Simulation summary

We ran MACE-MPA-0 (machine-learned potential) on Ga2 Pt1 Rh3 (P2/m) (ε_biax = +2% in the (001) plane) and found that its energy relative to the unstrained structure is 10.68 meV/atom and its mean in-plane stress (negative in compression) is 5.657 GPa.

We ran GGA-PBEsol on delafossite copper gallium oxide (R-3m) (ε_[0001] = +0.8%, uniaxial) and found that its energy relative to the unstrained structure is 0.889 meV/atom and its uniaxial stress (tension positive) is 3.393 GPa.

We ran r2SCAN+D3(BJ) on Cu2SnCl6 (R3) (+3% biaxial strain in the (0001) plane) and found that its energy relative to the unstrained structure is 7.829 meV/atom and its mean in-plane stress (negative in compression) is 1.730 GPa.

When CdI2-type nickel dioxide (ε_[1-100] = -0.8%, uniaxial) is calculated with r2SCAN+D3(BJ), the energy relative to the unstrained structure is 0.714 meV/atom and the uniaxial stress (tension positive) is -2.910 GPa.

When cadmium selenide (P42/mnm) (+1.2% [110]/[001] shear strain) is calculated with MACE-MPA-0 (machine-learned potential), the energy relative to the unstrained structure is 0.156 meV/atom and the shearing stress is 0.131 GPa.

We ran PET-MAD-S 1.6 (machine-learned potential) on hafnium oxide (Pca21) (ε_[001] = -3%, uniaxial) and found that its energy relative to the unstrained structure is 11.69 meV/atom and its uniaxial stress (tension positive) is -10.83 GPa.

We ran r2SCAN-L on SiGeO4 (Cc) (+0.8% biaxial strain in the (001) plane) and found that its energy relative to the unstrained structure is -0.156 meV/atom and its mean in-plane stress (negative in compression) is 0.829 GPa.

We ran HSE on Ga5Al2SbAs6 (R3m) (+3% uniaxial strain along [11-20], other dimensions held) and found that its energy relative to the unstrained structure is 8.969 meV/atom and its uniaxial stress (tension positive) is 3.894 GPa.

We ran GGA-PBEsol on La1 O4 Y1 (P1) (+4.5% biaxial (010) strain at constant perpendicular cell length) and found that its energy relative to the unstrained structure is 38.33 meV/atom and its mean in-plane stress (negative in compression) is 8.743 GPa.

When InB3N4 (Cm) (+1% biaxial strain in the (001) plane) is calculated with SevenNet-l3i5 (machine-learned potential), the energy relative to the unstrained structure is 2.188 meV/atom and the mean in-plane stress (negative in compression) is 3.892 GPa.

When CdZn3Se2Te2 (Cm) (+3.6% biaxial strain in the (001) plane, other dimensions held) is calculated with Stillinger-Weber (force field), the energy relative to the unstrained structure is 29.08 meV/atom and the mean in-plane stress (negative in compression) is 4.502 GPa.

When ordered Mg0.5Cd0.25Zn0.25Te (Cm) (under uniaxial strain of +1.5% in the [010] direction, other dimensions fixed) is calculated with r²SCAN, the energy relative to the unstrained structure is 1.411 meV/atom and the uniaxial stress (tension positive) is 0.903 GPa.

When Ba2CuO2F2 (I4/mmm) (+3.6% shear strain between [110] and [001]) is calculated with SevenNet-l3i5 (machine-learned potential), the energy relative to the unstrained structure is 1.702 meV/atom and the shearing stress is 0.916 GPa.

We ran GGA-PBEsol on KNaTeBr6 (P312) (+1% uniaxial strain along [11-20], other dimensions held) and found that its energy relative to the unstrained structure is 0.188 meV/atom and its uniaxial stress (tension positive) is 0.167 GPa.

When ordered Hg0.5Zn0.5S (Pna21) (ε_biax = +1% in the (001) plane) is calculated with r²SCAN, the energy relative to the unstrained structure is 1.684 meV/atom and the mean in-plane stress (negative in compression) is 1.189 GPa.

When CdZn3Te4 (R3m) (+4.5% uniaxial strain along [11-20], other dimensions held) is calculated with SevenNet-l3i5 (machine-learned potential), the energy relative to the unstrained structure is 12.64 meV/atom and the uniaxial stress (tension positive) is 2.787 GPa.

When Mg2Sn2P3As (C2) (+2.25% biaxial strain in the (001) plane, other dimensions held) is calculated with GGA-PBEsol, the energy relative to the unstrained structure is 10.14 meV/atom and the mean in-plane stress (negative in compression) is 2.713 GPa.

When Ca2 Cd3 Se4 Te1 (Cm) (ε_[100] = +1.5%, uniaxial) is calculated with r²SCAN, the energy relative to the unstrained structure is 1.330 meV/atom and the uniaxial stress (tension positive) is 1.104 GPa.

We ran r²SCAN on As6 In7 P1 (R3m) (ε_[11-20] = -2%, uniaxial) and found that its energy relative to the unstrained structure is 2.898 meV/atom and its uniaxial stress (tension positive) is -1.665 GPa.

When Ni4 Pt1 (I4/m) (ε_[110] = -4.5%, uniaxial) is calculated with MEAM (force field), the energy relative to the unstrained structure is 14.88 meV/atom and the uniaxial stress (tension positive) is -8.055 GPa.

When Na2Ga2O2SSe (Pm) (-1% biaxial strain in the (001) plane) is calculated with GGA-PBEsol, the energy relative to the unstrained structure is 1.096 meV/atom and the mean in-plane stress (negative in compression) is -0.923 GPa.

We ran SG4 on Cd1 Cl3 Fr1 (Pm-3m) (+2.25% [110]/[001] shear strain) and found that its energy relative to the unstrained structure is 0.633 meV/atom and its shearing stress is 0.316 GPa.

When zircon-type hafnium silicate (ε_[001] = +1.5%, uniaxial) is calculated with r²SCAN, the energy relative to the unstrained structure is 2.945 meV/atom and the uniaxial stress (tension positive) is 5.760 GPa.

When C1 O3 Rb1 (R-3c) (ε_biax = -3.6% in the (11-20) plane) is calculated with r2SCAN+SOC, the energy relative to the unstrained structure is 3.478 meV/atom and the mean in-plane stress (negative in compression) is -0.783 GPa.

We ran r²SCAN on ordered In2S2Te0.5Se0.5 (Imm2) (+3% [010]/[001] shear strain) and found that its energy relative to the unstrained structure is 1.230 meV/atom and its shearing stress is 0.414 GPa.

We ran r²SCAN on SiGeN2O (P1) (+1.5% biaxial strain in the (001) plane) and found that its energy relative to the unstrained structure is 4.266 meV/atom and its mean in-plane stress (negative in compression) is 3.777 GPa.

When ordered SrMgSi0.5Ge0.5 (P4mm) (ε_[110] = -2.25%, uniaxial) is calculated with HSE, the energy relative to the unstrained structure is 3.544 meV/atom and the uniaxial stress (tension positive) is -1.985 GPa.

When ordered GaP0.75As0.25 (P3m1) (+1% biaxial (11-20) strain at constant perpendicular cell length) is calculated with PET-MAD-S 1.6 (machine-learned potential), the energy relative to the unstrained structure is 2.391 meV/atom and the mean in-plane stress (negative in compression) is 1.795 GPa.

When alpha-PbO2-type SnO2 (Pbcn) (+2.4% biaxial strain in the (001) plane) is calculated with GGA-PBEsol, the energy relative to the unstrained structure is 12.25 meV/atom and the mean in-plane stress (negative in compression) is 6.596 GPa.

When ordered GaP0.2As0.6Sb0.2 (R3m) (under uniaxial strain of +2.25% in the [11-20] direction, other dimensions fixed) is calculated with AM05, the energy relative to the unstrained structure is 4.197 meV/atom and the uniaxial stress (tension positive) is 2.474 GPa.

We ran rVV10 on MgHg2ZnSe4 (R3m) (+2.4% uniaxial strain along [0001], other dimensions held) and found that its energy relative to the unstrained structure is 3.775 meV/atom and its uniaxial stress (tension positive) is 1.769 GPa.

When monoclinic Cu2SiS3 (ε_[001] = +1.2%, uniaxial) is calculated with PET-MAD-S 1.6 (machine-learned potential), the energy relative to the unstrained structure is 0.786 meV/atom and the uniaxial stress (tension positive) is 1.190 GPa.